bare Mo(110), reaction [C6H17N2Si]* + Mo(MeCp)(CO)2(NO) → [C6H17N2Si]Mo(MeCp)(CO)(NO)* + CO (Mo(MeCp)(CO)2(NO) = dicarbonyl(methylcyclopentadienyl)(nitrosyl)molybdenum) at a full inhibitor layer of bis(dimethylamino)dimethylsilane (bound by SiMe2(NMe2)2 → SiC6H17N2* + ½ H2; 2.0 per nm²), 1.54 nm² cell; r2SCAN+rVV10 (remark: an unconfirmed saddle); reacting Mo–N bond distance at the saddle point: 2.37 Å; reacting Mo–C bond distance at the saddle point: 2.32 Å
Zn/Si co-substituted wurtzite AlN with cation-site fractions of 4.17% Zn and 4.17% Si, σ = 0, single SQS configuration, Al44Zn2Si2N48; r2SCAN+rVV10 (remark: not checked against measurements); lattice constant a: 3.101 Å; lattice constant c: 4.980 Å